DFT-r2SCAN gives yttrium incorporated on the zirconium sublattice complexed with hydrogen in an interstitial position in hafnium zirconate (HfZrO4) (space group Pc, monoclinic) (ordered alloy, lowest-energy configuration for each charge state) (remark: not checked against measurements) a P_min (q = 0), lowest principal value of the elastic dipole tensor Pij (P > 0 for expansion) of 6.4 eV, a middle principal value of the elastic dipole tensor Pij at q = 0 (positive = expands the crystal) of 11.1 eV and a largest eigenvalue of the defect force-dipole tensor at charge 0 (positive when the defect expands the lattice) of 12.5 eV. HSEsol predicts that magnesium incorporated on the silicon sublattice complexed with lithium in an interstitial position in low quartz (silicon(IV) oxide) (energetically preferred configuration in each charge state) (remark: the spin is unsure; the supercell may bias an open shell's anisotropy; not checked against measurements) has a lowest principal value of the elastic dipole tensor for q = +1, EF = E_VBM (positive = expansive) of 0.3 eV, an intermediate principal double-force moment of the defect (elastic dipole, positive = expansive), charge +1, Fermi level at the top of the valence band of 2.7 eV and a most positive principal value of the elastic dipole tensor for charge state +1, Fermi level pinned at the VBM (positive for an expansive defect) of 8.3 eV. DFT-HSE06 predicts that iron incorporated on the hafnium sublattice in hafnon (hafnium(IV) silicate) (energetically preferred configuration in each charge state) (remark: the supercell may bias an open shell's anisotropy; not checked against measurements) has a lowest principal value of the elastic dipole tensor for q = -1, EF = E_VBM (positive = expansive) of -4.7 eV, an intermediate principal double-force moment of the defect (elastic dipole, positive = expansive), charge -1, Fermi level at the top of the valence band of -4.7 eV and a most positive principal value of the elastic dipole tensor for charge state -1, Fermi level pinned at the VBM (positive for an expansive defect) of -0.4 eV. DD-r²SCAN gives germanium incorporated on the lanthanum sublattice complexed with germanium incorporated on the lanthanum sublattice in hexagonal lanthanum sesquioxide (space group P-3m1, trigonal) (energetically preferred configuration in each charge state) (remark: the pair may not be bound; not checked against measurements) a lowest principal value of the elastic dipole tensor for q = +2, EF = E_VBM (positive = expansive) of -28.3 eV, an intermediate principal double-force moment of the defect (elastic dipole, positive = expansive), charge +2, Fermi level at the top of the valence band of -5.6 eV and a most positive principal value of the elastic dipole tensor for charge state +2, Fermi level pinned at the VBM (positive for an expansive defect) of 5.3 eV. DFT-HSE06 predicts that Ta on Zr's site next to Y on Zr's site in monoclinic ZrO2 (space group P21/c) (in its lowest form at each charge) (remark: the supercell may bias an open shell's anisotropy; not checked against measurements) has a lowest principal value of the elastic dipole tensor for q = -1, EF = E_VBM (positive = expansive) of 1.9 eV, an intermediate principal double-force moment of the defect (elastic dipole, positive = expansive), charge -1, Fermi level at the top of the valence band of 4.4 eV and a most positive principal value of the elastic dipole tensor for charge state -1, Fermi level pinned at the VBM (positive for an expansive defect) of 7.8 eV. DFT-HSE06 gives iron incorporated on the gallium sublattice complexed with hydrogen in an interstitial position in monoclinic gallium sesquioxide (energetically preferred configuration in each charge state) (remark: the supercell may bias an open shell's anisotropy; not checked against measurements) a lowest principal value of the elastic dipole tensor for q = +1, EF = E_VBM (positive = expansive) of 4.5 eV, an intermediate principal double-force moment of the defect (elastic dipole, positive = expansive), charge +1, Fermi level at the top of the valence band of 4.9 eV and a most positive principal value of the elastic dipole tensor for charge state +1, Fermi level pinned at the VBM (positive for an expansive defect) of 6.1 eV. DFT-r2SCAN gives Ga on Al's site next to interstitial H in α-Al2O3 (space group R-3c) (in its lowest form at each charge) (remark: not checked against measurements) a lowest principal value of the elastic dipole tensor for q = +1, EF = E_VBM (positive = expansive) of 3.7 eV, an intermediate principal double-force moment of the defect (elastic dipole, positive = expansive), charge +1, Fermi level at the top of the valence band of 8.6 eV and a most positive principal value of the elastic dipole tensor for charge state +1, Fermi level pinned at the VBM (positive for an expansive defect) of 15.8 eV. DFT-r2SCAN gives boron incorporated on the gallium sublattice complexed with the gallium self-interstitial in wurtzite gallium mononitride (energetically preferred configuration in each charge state) (remark: not checked against measurements) a lowest principal value of the elastic dipole tensor for q = +1, EF = E_VBM (positive = expansive) of 11.4 eV, an intermediate principal double-force moment of the defect (elastic dipole, positive = expansive), charge +1, Fermi level at the top of the valence band of 15.7 eV and a most positive principal value of the elastic dipole tensor for charge state +1, Fermi level pinned at the VBM (positive for an expansive defect) of 25.6 eV. DFT-HSE06 predicts that the carbon self-interstitial complexed with fluorine in an interstitial position in 4H-carborundum (energetically preferred configuration in each charge state) (remark: not checked against measurements) has a lowest principal value of the elastic dipole tensor for q = -3, EF = E_VBM (positive = expansive) of 13.5 eV, an intermediate principal double-force moment of the defect (elastic dipole, positive = expansive), charge -3, Fermi level at the top of the valence band of 30.1 eV and a most positive principal value of the elastic dipole tensor for charge state -3, Fermi level pinned at the VBM (positive for an expansive defect) of 44.6 eV. DFT-r2SCAN gives a gallium-on-arsenic antisite defect complexed with an arsenic vacancy in zinc-blende gallium monoarsenide (space group F-43m, cubic) (energetically preferred configuration in each charge state) a lowest principal value of the elastic dipole tensor for q = +1, EF = E_VBM (positive = expansive) of 6.2 eV, an intermediate principal double-force moment of the defect (elastic dipole, positive = expansive), charge +1, Fermi level at the top of the valence band of 11.4 eV and a most positive principal value of the elastic dipole tensor for charge state +1, Fermi level pinned at the VBM (positive for an expansive defect) of 12.2 eV. HSEsol predicts that Re on Zn's site in wurtzite ZnO (space group P63mc) (in its lowest form at each charge) (remark: not checked against measurements) has a lowest principal value of the elastic dipole tensor for q = +3, EF = E_VBM (positive = expansive) of 12.2 eV, an intermediate principal double-force moment of the defect (elastic dipole, positive = expansive), charge +3, Fermi level at the top of the valence band of 19.5 eV and a most positive principal value of the elastic dipole tensor for charge state +3, Fermi level pinned at the VBM (positive for an expansive defect) of 19.5 eV. DFT-HSE06 gives fluorine incorporated on the oxygen sublattice complexed with lanthanum incorporated on the hafnium sublattice in monoclinic hafnium(IV) oxide (energetically preferred configuration in each charge state) (remark: not checked against measurements) a lowest principal value of the elastic dipole tensor for q = -2, EF = E_VBM (positive = expansive) of 14.2 eV, an intermediate principal double-force moment of the defect (elastic dipole, positive = expansive), charge -2, Fermi level at the top of the valence band of 19.0 eV and a most positive principal value of the elastic dipole tensor for charge state -2, Fermi level pinned at the VBM (positive for an expansive defect) of 24.6 eV. DFT-PBEsol predicts that gold in an interstitial position in cubic indium monophosphide (space group F-43m, cubic) (at the energy minimum of the migration path) (remark: a rival form or path lies close; the same calculation in r2SCAN missed its lab check) has a lowest principal value of the elastic dipole tensor for q = +1, EF = E_VBM (positive = expansive) of 7.6 eV, an intermediate principal double-force moment of the defect (elastic dipole, positive = expansive), charge +1, Fermi level at the top of the valence band of 7.9 eV and a most positive principal value of the elastic dipole tensor for charge state +1, Fermi level pinned at the VBM (positive for an expansive defect) of 7.9 eV. DD-r²SCAN predicts that yttrium incorporated on the zirconium sublattice complexed with hydrogen in an interstitial position in zircon (ZrSiO4) (energetically preferred configuration in each charge state) (remark: the pair may not be bound; not checked against measurements) has a lowest principal value of the elastic dipole tensor for q = -2, EF = E_VBM (positive = expansive) of 10.7 eV, an intermediate principal double-force moment of the defect (elastic dipole, positive = expansive), charge -2, Fermi level at the top of the valence band of 17.5 eV and a most positive principal value of the elastic dipole tensor for charge state -2, Fermi level pinned at the VBM (positive for an expansive defect) of 26.1 eV. DFT-r2SCAN predicts that zirconium incorporated on the scandium sublattice complexed with a scandium vacancy in cubic scandium sesquioxide (space group Ia-3, cubic) (energetically preferred configuration in each charge state) (remark: not checked against measurements) has a lowest principal value of the elastic dipole tensor for q = -2, EF = E_VBM (positive = expansive) of 6.8 eV, an intermediate principal double-force moment of the defect (elastic dipole, positive = expansive), charge -2, Fermi level at the top of the valence band of 8.0 eV and a most positive principal value of the elastic dipole tensor for charge state -2, Fermi level pinned at the VBM (positive for an expansive defect) of 15.4 eV. DFT-HSE06 gives titanium incorporated on the aluminum sublattice in zinc-blende aluminium arsenide (space group F-43m, cubic) (energetically preferred configuration in each charge state) (remark: not checked against measurements) a P_min (q = 0), lowest principal value of the elastic dipole tensor Pij (P > 0 for expansion) of 2.3 eV, a middle principal value of the elastic dipole tensor Pij at q = 0 (positive = expands the crystal) of 2.3 eV and a largest eigenvalue of the defect force-dipole tensor at charge 0 (positive when the defect expands the lattice) of 3.7 eV. DD-r²SCAN gives calcium incorporated on the yttrium sublattice complexed with zirconium incorporated on the yttrium sublattice in cubic yttrium sesquioxide (space group Ia-3, cubic) (energetically preferred configuration in each charge state) (remark: the supercell may bias an open shell's anisotropy; not checked against measurements) a lowest principal value of the elastic dipole tensor for q = -1, EF = E_VBM (positive = expansive) of -4.6 eV, an intermediate principal double-force moment of the defect (elastic dipole, positive = expansive), charge -1, Fermi level at the top of the valence band of -3.3 eV and a most positive principal value of the elastic dipole tensor for charge state -1, Fermi level pinned at the VBM (positive for an expansive defect) of 0.2 eV. DD-r²SCAN gives substitutional zinc complexed with chromium in an interstitial position in diamond cubic elemental silicon (space group Fd-3m, cubic) (energetically preferred configuration in each charge state) a lowest principal value of the elastic dipole tensor for q = -1, EF = E_VBM (positive = expansive) of 4.6 eV, an intermediate principal double-force moment of the defect (elastic dipole, positive = expansive), charge -1, Fermi level at the top of the valence band of 4.6 eV and a most positive principal value of the elastic dipole tensor for charge state -1, Fermi level pinned at the VBM (positive for an expansive defect) of 6.1 eV. DFT-HSE06 predicts that Li on Ca's site next to a vacancy of Ca in CaF2 (space group Fm-3m) (in the lowest form on its migration path) (remark: the pair may not be bound; not checked against measurements) has a lowest principal value of the elastic dipole tensor for q = -3, EF = E_VBM (positive = expansive) of 13.3 eV, an intermediate principal double-force moment of the defect (elastic dipole, positive = expansive), charge -3, Fermi level at the top of the valence band of 13.3 eV and a most positive principal value of the elastic dipole tensor for charge state -3, Fermi level pinned at the VBM (positive for an expansive defect) of 14.0 eV. DD-r²SCAN gives Ca on Al's site next to Ge on Al's site in wurtzite AlN (space group P63mc) (in its lowest form at each charge) (remark: not checked against measurements) a lowest principal value of the elastic dipole tensor for q = +1, EF = E_VBM (positive = expansive) of 13.9 eV, an intermediate principal double-force moment of the defect (elastic dipole, positive = expansive), charge +1, Fermi level at the top of the valence band of 15.6 eV and a most positive principal value of the elastic dipole tensor for charge state +1, Fermi level pinned at the VBM (positive for an expansive defect) of 20.7 eV. DFT-r2SCAN predicts that chromium incorporated on the gallium sublattice in zinc-blende gallium(III) antimonide (space group F-43m, cubic) (energetically preferred configuration in each charge state) (remark: not checked against measurements) has a P_min (q = 0), lowest principal value of the elastic dipole tensor Pij (P > 0 for expansion) of -1.9 eV, a middle principal value of the elastic dipole tensor Pij at q = 0 (positive = expands the crystal) of -1.1 eV and a largest eigenvalue of the defect force-dipole tensor at charge 0 (positive when the defect expands the lattice) of 4.7 eV. DD-r²SCAN gives N on Ge's site next to S on Ge's site in diamond-cubic Ge (space group Fd-3m) (in its lowest form at each charge) a lowest principal value of the elastic dipole tensor for q = +1, EF = E_VBM (positive = expansive) of -16.0 eV, an intermediate principal double-force moment of the defect (elastic dipole, positive = expansive), charge +1, Fermi level at the top of the valence band of -16.0 eV and a most positive principal value of the elastic dipole tensor for charge state +1, Fermi level pinned at the VBM (positive for an expansive defect) of 6.8 eV. DFT-HSE06 gives carbon incorporated on the nitrogen sublattice complexed with carbon incorporated on the nitrogen sublattice in c-boron nitride (energetically preferred configuration in each charge state) (remark: not checked against measurements) a lowest principal value of the elastic dipole tensor for q = -1, EF = E_VBM (positive = expansive) of 2.0 eV, an intermediate principal double-force moment of the defect (elastic dipole, positive = expansive), charge -1, Fermi level at the top of the valence band of 12.4 eV and a most positive principal value of the elastic dipole tensor for charge state -1, Fermi level pinned at the VBM (positive for an expansive defect) of 15.1 eV. DD-r²SCAN gives Ca on La's site next to Ca on La's site in rhombohedral LaAlO3 (space group R-3c) (in its lowest form at each charge) (remark: rough, as the host's stress is far from linear; the supercell may bias an open shell's anisotropy; not checked against measurements) a lowest principal value of the elastic dipole tensor for q = +1, EF = E_VBM (positive = expansive) of -8.8 eV, an intermediate principal double-force moment of the defect (elastic dipole, positive = expansive), charge +1, Fermi level at the top of the valence band of -2.2 eV and a most positive principal value of the elastic dipole tensor for charge state +1, Fermi level pinned at the VBM (positive for an expansive defect) of -0.1 eV. DFT-HSE06 gives scandium incorporated on the magnesium sublattice complexed with scandium incorporated on the magnesium sublattice in magnesium monoxide (MgO) (space group Fm-3m, cubic) (energetically preferred configuration in each charge state) (remark: the supercell may bias an open shell's anisotropy; not checked against measurements) a P_min (q = 0), lowest principal value of the elastic dipole tensor Pij (P > 0 for expansion) of 7.1 eV, a middle principal value of the elastic dipole tensor Pij at q = 0 (positive = expands the crystal) of 11.6 eV and a largest eigenvalue of the defect force-dipole tensor at charge 0 (positive when the defect expands the lattice) of 15.1 eV. DD-r²SCAN gives sodium incorporated on the zinc sublattice complexed with hydrogen in an interstitial position in zinc-blende ZnS (space group F-43m, cubic) (energetically preferred configuration in each charge state) (remark: the pair may not be bound; not checked against measurements) a lowest principal value of the elastic dipole tensor for q = -2, EF = E_VBM (positive = expansive) of 7.3 eV, an intermediate principal double-force moment of the defect (elastic dipole, positive = expansive), charge -2, Fermi level at the top of the valence band of 7.4 eV and a most positive principal value of the elastic dipole tensor for charge state -2, Fermi level pinned at the VBM (positive for an expansive defect) of 9.4 eV. DD-r²SCAN predicts that fluorine incorporated on the oxygen sublattice complexed with fluorine incorporated on the oxygen sublattice in alpha-quartz germanium(IV) oxide (space group P3121, trigonal) (energetically preferred configuration in each charge state) (remark: the pair may not be bound; not checked against measurements) has a lowest principal value of the elastic dipole tensor for q = -2, EF = E_VBM (positive = expansive) of -6.1 eV, an intermediate principal double-force moment of the defect (elastic dipole, positive = expansive), charge -2, Fermi level at the top of the valence band of 1.0 eV and a most positive principal value of the elastic dipole tensor for charge state -2, Fermi level pinned at the VBM (positive for an expansive defect) of 2.2 eV.